Compound & Symmetry & System & observed & Functional & Remark & top zone-centre optical mode [cm-1] \\
\hline
MoAs2 & C2/m & - & - & LDA & without LO-TO splitting & 318 \\
CoTiGe & #189 & (0001) biaxial strain, ε = +2.4% & - & PBEsol & without LO-TO splitting & 310 \\
InGa$_{3}$AsBi$_{3}$ & #38 & (001) biaxial strain, ε = +1% & - & MACE-MPA-0+D3(BJ) (machine-learned potential) & without LO-TO splitting & 215 \\
ordered Al$_{0.25}$In$_{0.25}$Ga$_{0.5}$As$_{0.75}$Sb$_{0.25}$ & #38 & - & - & PBEsol & without LO-TO splitting & 321 \\
TiS3 & Cmcm & - & TiS3 (P21/m): highest zone-centre phonon = 559 cm⁻¹ (Ag diatomic S-S stretch, Raman) & GFN1-xTB (tight binding) & doubtful: it relaxed to a cell whose proportions differ from the given one's by over 8%; without LO-TO splitting & 484 \\
In$_{3}$AuAs$_{2}$Te$_{2}$ & #115 & - & - & r2SCAN & without LO-TO splitting & 207 \\
Au$_{2}$Cs$_{3}$I & #71 & cell parameters taken from Cs$_{3}$Au$_{2}$Br & - & HSE06 & without LO-TO splitting & 86 \\
L12 titanium trialuminide & - & [110]–[001] shear strain: +4.5% & - & HSEsol & without LO-TO splitting & 378 \\
BaSrCu & I4mm & - & - & HSE06 & without LO-TO splitting & 104 \\
BeCN2 & I-4m2 & - & - & PBEsol & without LO-TO splitting & 2155 \\
MoZrC$_{2}$ & #160 & - & - & PBEsol & without LO-TO splitting & 706 \\
Ta3W6Ti2Nb & Immm & - & - & PET-OMat-S (machine-learned potential) & without LO-TO splitting & 260 \\